Calculated properties

ωB97M-V/SMD//B3LYP-D4 run on the aqueous cleavage of the Si-N bond of Si(NH2)(OH)2-NHSiH3 (a cluster model of silicon nitride) by HF2⁻ with NH4⁺, 3 further explicit waters, etchant at 1 mol/L, its parts already together, associative path (remark: this method missed its lab check) finished: free energy of adduct intermediate IM3 with respect to the isolated reactants at 25 °C = 4.0 kJ mol⁻¹, ΔG_TS4 relative to the sum of the isolated reactants (Si-N scission, T = 25 °C) = 8.1 kJ mol⁻¹, product-complex free energy at 25 °C, referenced to the free reactants = -57.0 kJ mol⁻¹
LC-ωPBE-D3(BJ)/SMD//B3LYP-D4 run on Ti–O bond cleavage in Ti(OH)2F-OTi(OH)3 (a cluster model of TiO2) by H2O2 in aqueous solution with the reagent's O–O bond left intact, 3 further explicit waters, etchant at 1 mol/L, a path on which the metal first binds the new group (remark: this method missed its lab check; includes the metal's uptake of water; the metal may hold too few waters; forms with a further bridge, which can be much lower, were left out) finished: ΔG(separated reactants → Int3, 25 °C) with the bond unbroken and a new metal-bound group other than H₂O = -35.2 kJ mol⁻¹, ΔG_TS4 relative to the sum of the isolated reactants (Ti-O scission, T = 25 °C) = -2.6 kJ mol⁻¹, product-complex free energy at 25 °C, referenced to the free reactants = -11.4 kJ mol⁻¹